Simulation summary

## FeCo₃Pd in P1̄, No. 2, P1̄ site ordering, fraction of unlike pairs = 75%
MACE-MPA-0 (machine-learned potential) results
energy relative to the ordered Cm structure: -11.02 meV per atom

## Co₂NiIr₂Al₅ in P1, No. 1, ordered P1 structure
HSE06 results
remark: doubtful: it includes the strain energy of another functional's geometry
energy relative to the ordered Cm structure: 88.83 meV per atom

## Ag₂HgSnS₃Se in Pm, No. 6
LDA results
remark: doubtful: it includes the strain energy of another functional's geometry
energy relative to the ordered Cm structure: 73.17 meV per atom

## RuIrNi₃Al₅ in P1̄, No. 2, P1̄ site ordering, fraction of unlike pairs = 67%
BEEF-vdW results
remark: doubtful: it includes the strain energy of another functional's geometry
energy relative to the ordered Cm structure: 1.274 meV per atom

## In₂AlGa₃Se₆ in P1̄, No. 2, P1̄ site ordering, fraction of unlike pairs = 20%
HSE06+D3(BJ) results
remark: doubtful: it includes the strain energy of another functional's geometry
energy relative to the ordered Cm structure: 7.959 meV per atom

## Al2Ga2N2PAs in Amm2, Amm2 order with 67% unlike pairs
HSE06 results
remark: doubtful: it includes the strain energy of another functional's geometry
energy relative to the ordered Cm structure: -3.323 meV per atom

## PbTaNbO₆ in P1̄, No. 2, P1̄ site ordering, fraction of unlike pairs = 67%
HSE06 results
energy relative to the ordered Cm structure: 1.525 meV per atom

## ordered NaBa₀.₅Sr₀.₅BO₃ in C2/m, No. 12, C2/m site ordering, fraction of unlike pairs = 40%
r2SCAN results
energy relative to the ordered Cm structure: -0.505 meV per atom

## Cu2HgGeSe3Te in Amm2
BEEF-vdW results
remark: doubtful: it includes the strain energy of another functional's geometry
energy relative to the ordered Cm structure: 5.864 meV per atom

## BiSbS₄ in P1, No. 1, P1 site ordering, fraction of unlike pairs = 60%
rev-vdW-DF2 results
energy relative to the ordered Cm structure: 0.684 meV per atom

## Ag₂CdGeS₃Te in P1, No. 1
PBEsol results
energy relative to the ordered Cm structure: 4.687 meV per atom

## ordered Mg₀.₄Cd₀.₄Zn₀.₂S in P1, No. 1, P1 site ordering, fraction of unlike pairs = 60%
sX-LDA results
remark: doubtful: it includes the strain energy of another functional's geometry
energy relative to the ordered Cm structure: -1.246 meV per atom

## BaNa2GeSSe3 in Cmc21
mBEEF results
remark: doubtful: it includes the strain energy of another functional's geometry
energy relative to the ordered Cm structure: 3.333 meV per atom

## Co₂PdPtNi₅ in P1̄, No. 2, P1̄ site ordering, fraction of unlike pairs = 0%
EAM (force field) results
energy relative to the ordered Cm structure: -3.321 meV per atom

## ordered Hf₀.₅Zr₀.₅SSe in P3m1, No. 156
N12 results
remark: doubtful: it includes the strain energy of another functional's geometry
energy relative to the ordered Cm structure: 0.329 meV per atom

## CuCdGaS₃ in Cm, No. 8, P1 site ordering, fraction of unlike pairs = 57%
LDA results
remark: doubtful: it includes the strain energy of another functional's geometry
energy relative to the ordered Cm structure: 15.40 meV per atom